An H atom (neighbours Ga at 1.57 Å (which has 3 O), In at 2.06 Å (5 O); nearest O at 2.49 and 2.55 Å) at interstitial H (charge -1; as H on metal; nearest metals Ga at 1.6 Å, In at 2.1 Å, In at 2.7 Å, Zn at 3.3 Å and In at 3.4 Å) in InGaZnO4 in the amorphous phase was studied in HSE06 on r2SCAN geometries (remark: such values missed their lab check, which had only other elements; a learned potential made the glass; usually not the lowest form at this charge), where its ²H quadrupole coupling constant C_Q equals 0.084 MHz and its EFG asymmetry parameter η equals 0.25.
Within r2SCAN, chlorine substituting for oxygen in amorphous indium gallium zinc oxide (In:Ga:Zn = 1:3:6) (charge -1, as a chloride ion, with two electrons trapped near it, with Cl bonded to Ga at 2.38 Å, Zn at 2.71 Å) (remark: a learned potential made the glass; in a larger cell the conduction band may take its electrons) is found to have a highest local vibrational mode frequency of the defect (harmonic, frozen host) of 241 1/cm and an atoms-in-molecules (AIM) charge on that chlorine atom of -0.69 e.
Within r2SCAN+rVV10, ZrO2 with the monoclinic P21/c structure and 6.25% cationic substitution by Ti (0 GPa, Zr30Ti2O64 quasirandom supercell, single configuration) is found to have a mean Bader charge on Ti atoms of 2.35 e, a mean Bader charge on Zr atoms of 2.68 e and a mean Bader charge on O atoms of -1.33 e.
Within a collision-limit estimate on ωB97M-V//PBE0-D3(BJ), the gas-phase reaction GaMe3(OH2) → GaMe3 + H2O (remark: not checked against measurements; at the collision or kT/h limit) is found to have a log10 of the upper limit to the high-pressure-limit rate constant (s⁻¹) at 400 °C of 13.1.
the dissociative attachment of a free electron to ZnH(OH) (gas phase, products Zn(OH)⁻ and H) was studied in ωB97M-V//ωB97X-D3(BJ) (remark: not checked against measurements), where its thermochemical onset at 0 K equals 1.93 eV.
Within transition-state theory on rev-vdW-DF2//r2SCAN+rVV10, the reaction SiH2* → SiH* + H* (further dissociation; following SiH4 → SiH3* + H* and then SiH3* → SiH2* + H*; the grafted Si is bonded to three Ru of the surface) on unpassivated Ru(0001) surface (lateral cell area of 1.01 nm²) (remark: not checked against measurements; a ligand had already left the adsorbed group, unlike in the equation; the saddle may be that of another motion; the starting fragment isn't quite the equation's) is found to have a base-10 logarithm of the barrier-crossing rate constant in s⁻¹ at 100 °C of 6.8, a base-10 logarithm of the barrier-crossing rate constant in s⁻¹ at 200 °C of 8.1, a base-10 logarithm of the barrier-crossing rate constant in s⁻¹ at 300 °C of 9.0 and a base-10 logarithm of the barrier-crossing rate constant in s⁻¹ at 400 °C of 9.6.
an isolated system of one neutral barium atom and one neutral thallium atom (zero of energy at infinitely separated atoms, lowest electronic state obtained) was studied in scalar-relativistic PBE0 (remark: not checked against measurements), where its interaction potential at an internuclear distance of 0.4 Å equals 9415.0 eV, its interaction potential at an internuclear distance of 0.45 Å equals 6617.7 eV, its interaction potential at an internuclear distance of 0.5 Å equals 4809.8 eV, its interaction potential at an internuclear distance of 0.6 Å equals 2676.1 eV, its interaction potential at an internuclear distance of 0.7 Å equals 1555.3 eV and its interaction potential at an internuclear distance of 0.8 Å equals 952.2 eV.
Substitutional Cu on the Ti site in Si3Ti5 (space group P63/mcm, hexagonal) (most favorable crystallographically distinct site, rich conditions limited only by the pure elements or spontaneous vacancies, no other intermetallics or compounds included) was studied in optB86b-vdW on r2SCAN geometries (remark: not checked against measurements), where its Cu impurity formation energy in the Ti-rich limit, referenced to bulk Cu equals 1.68 eV and its Cu impurity formation energy in the Si-rich limit, referenced to bulk Cu equals 0.44 eV.
The reaction Ru(tmm)(CO)3 → Ru(tmm)(CO)2* + CO* (Ru(tmm)(CO)3 = tricarbonyl(trimethylenemethane)ruthenium) at a full inhibitor layer of benzotriazole (bound by benzotriazole → C6H4N3* + ½ H2; 4.7 per nm²) on clean (111) facet of Cu (lateral cell area 1.48 nm², under 10 Pa of gas) was studied in transition-state theory on optB88-vdW//r2SCAN+rVV10 (remark: not checked against measurements; a surface atom is drawn up, over an unknown barrier; from a constrained structure, not a true saddle; the final products' energy is unknown; with estimated vibrations), where its log10 of the site-normalised net rate (s⁻¹) at 150 °C, parallel reactions not considered equals -26.9, its log10 of the site-normalised net rate (s⁻¹) at 250 °C, parallel reactions not considered equals -21.9 and its log10 of the site-normalised net rate (s⁻¹) at 350 °C, parallel reactions not considered equals -18.5.
Within PBE0-D3(BJ)//ωB97X-D3(BJ), the dissociative attachment of a free electron to FeOCl2 (gas phase, products FeOCl⁻ and Cl) (remark: not checked against measurements) is found to have a thermochemical onset at 0 K of -0.21 eV.
Within ωB97X-D3(BJ), gaseous HfCpH (name: (cyclopentadienyl)hydridohafnium) (remark: a ground state's spin is unsure; a structure keeps a stray imaginary mode) is found to have a stockholder (Hirshfeld) charge on Hf of 0.38 e, a cyclopentadienyl Hirshfeld charge q(Cp) of -0.15 e and a Hirshfeld partial charge on the terminal hydrogen bound to the central hafnium of -0.23 e.
Within LAK on r2SCAN geometries, an O atom (bonded to 1 In and 3 Zn; 2.89 Å from the defect) at interstitial H (charge -1; as H on metal; nearest metals Zn at 1.7 Å, In at 1.8 Å, In at 3.1 Å, Zn at 3.1 Å and In at 3.3 Å) in a-In-Zn-O (cation ratio In:Zn = 1:1) (remark: such values missed their lab check; a learned potential made the glass; usually not the lowest form at this charge; includes a lasting rearrangement of the glass) is found to have a NQCC C_Q for ¹⁷O of 2.67 MHz.
Within PBE0-D3(BJ)//ωB97X-D3(BJ), the gas-phase conversion of Zn(CH3)2 to Zn(NH2NH)(CH3) via protonolysis by N2H4 with release of CH4 is found to have an enthalpy change of the reaction at 298 K of -30.1 kJ mol⁻¹.
Within r2SCAN, a complex of substitutional C on the O site and a vacancy on the O sublattice in cubic In2O3 (charge 0, C1 symmetry, atom: the defect's C, with 4 In as neighbours) (remark: the defect has a further local mode, which wasn't calculated) is found to have a largest wavenumber from the one-atom partial Hessian (rest of the lattice frozen) of 717 1/cm, a single-atom vibrational frequency along the axis of intermediate stiffness with all other atoms frozen of 600 1/cm and a ν̃_E (softest axis, all other atoms fixed) of 504 1/cm.
Al(CH3CH(CH2)CH3)2Cp adsorbed on Al-terminated Al3Ta(110) was studied in rev-vdW-DF2 (remark: this method missed its lab check; some starts fell apart, so it may be short-lived), where its formation energy referenced to the free CpAl(CH3CH(CH2)CH3)2 molecule equals -1.10 eV and its reaction energy of formation from solid aluminum, gaseous CH4 and gaseous H2 equals 9.79 eV.
Within r2SCAN + Landauer transport, the Σ53 (6-41)[11-2] symmetric tilt grain boundary in CsCl-type RhAl (remark: this method missed its lab check on pure metals' clean boundaries; may not be converged) is found to have an area-normalized resistance of 3.50 fΩ m², a mean reflection coefficient for electrons of 59.8 % and an area-normalised Landauer conductance, G/A of 0.1709 ×10¹⁵ S/m².
Within HSE06 ΔSCF on r2SCAN geometries, Al on Hf's site next to interstitial H in monoclinic HfO2 (space group P21/c) (charge -2, atom: Al with 6 O at 1.84 to 2.23 Å, part of the defect) (remark: such values missed their lab check, which had only other elements) is found to have an Al 2p BE shift referenced to the aluminum-on-hafnium defect with charge -1 of -0.41 eV.
m-ZrO2 (space group P21/c) with substitutional La at 3.12% of cation sites and Cl at 1.56% of anion sites (0 GPa, Zr31LaO63Cl quasirandom supercell, single configuration) was studied in PBEsol, where its mean static k value at fixed strain equals 21.5, its lowest eigenvalue of the clamped static dielectric tensor equals 17.7, its intermediate principal clamped static permittivity ε^S equals 22.1 and its maximum principal static dielectric constant, strain-clamped equals 24.6.
N on O's site in anatase TiO2 (space group I41/amd) (charge +2, spin 1/2, about Cs symmetry, nucleus: Ti with 5 O at 1.84 to 2.09 Å and 1 N at 1.97 Å, 1.97 Å from the atom with the most spin) was studied in r2SCAN on HSE06 geometries (remark: this charge is never the stable one; in a test radical the isotropic part was over 25% off the all-electron value), where its isotropic HFCC of titanium-47 equals 6.00 MHz and its axial component of the ⁴⁷Ti hyperfine tensor, (A∥ − a_iso)/2 equals 0.20 MHz.
One impact of a neutral 14.3 eV Xe atom on bare Pt(111) (incident at 45° from the normal, on a line that passes 1.61 Å from Pt at the top and 1.20 Å from Pt at the top, slab at 0 K, at the moment of the greatest force on the projectile) was studied in RPBE on r2SCAN geometries (remark: not checked against measurements; one trajectory, not a mean), where its relative potential energy (reference: substrate at rest, projectile far from the surface) equals 5.76 eV.
Within r2SCAN, an O vacancy near the interface of amorphous HfO2 on amorphous InGaZnO4 (3.1 Å into the amorphous HfO2 from interface 1, at a site bonded to 3 Hf, Fermi level at the VBM of amorphous InGaZnO4, against O2 molecules) (remark: one site in one model; a nearby site is lower; a lower state of another sort isn't counted; a lower structure may be missing; not checked against measurements) is found to have a defect formation energy in charge state +2 of 0.61 eV.
Substitutional As on the Si site in beta-N4Si3 (spin state with total moment 0 μB for defect charge +1 and 1 μB for defect charge 0) was studied in DD-r2SCAN (remark: one charge is never the lowest (negative U); such values missed their lab check), where its emission bandwidth at 0 K for electron capture by a center of charge +1 equals 0.62 eV and its luminescence band width at 0 K for capture of a hole by the defect with charge 0 equals 0.73 eV.
Substitutional Sn on the Ge site at the 30° Shockley partial dislocation in Ge (space group Fd-3m, cubic) (Burgers vector 1/6⟨112⟩, line along ⟨110⟩, glide plane (111), core structure: glide set, with its core atoms paired along the line, one defect per 16.1 Å of line) was studied in HSE06 on r2SCAN geometries (remark: the same calculation in r2SCAN missed its lab check in Si; an electronic state is unsure), where its defect–dislocation binding energy at E_F = E_V + 0.11 eV, positive for attraction equals 0.24 eV and its defect–dislocation binding energy at E_F = E_V + 0.61 eV, positive for attraction equals 0.24 eV.
Dicarbonyl(methylcyclopentadienyl)(nitrosyl)molybdenum adsorbed on a full inhibitor layer of acetic acid (bound by AcOH + OH* → C2H3O2* + H2O; 5.4 per nm²) on amorphous Al2O3 film surface with an areal OH density of 7.2/nm² (slab cell with a surface area of 1.11 nm²) was studied in r2SCAN+rVV10 (remark: not checked against measurements; one patch of a glass that a learned potential made; the reference layer relaxed to a lower form; the slab has a lower form), where its ΔE_ads for the molecularly adsorbed state (negative = stable) equals -0.70 eV.